{"compound": "bilayer of WSiGeN4 (N-Si-N-W-N-Ge-N from the bottom) in AbBcBbA AbBcBbA stacking", "system": "anion positions in capital letters, lowest atomic plane first", "method": "r2SCAN+rVV10", "remark": "not checked against measurements", "energy relative to AbBcBbA BcCaCcB stacking [meV per unit cell]": 70.10, "interlayer spacing between the facing atomic planes [Å]": 3.461, "electrostatic potential step (vacuum above minus below) [mV]": -996.2}
{"compound": "parallel WSi2N4 bilayer in the intermediate stacking midway from AbBcBbA BcCaCcB to AbBcBbA CaAbAaC", "system": "under -2% biaxial strain, stacking listed bottom to top, anions in uppercase", "method": "optB86b-vdW", "remark": "not checked against measurements", "energy relative to AbBcBbA BcCaCcB stacking [meV per unit cell]": 9.99, "interlayer spacing between the facing atomic planes [Å]": 3.066}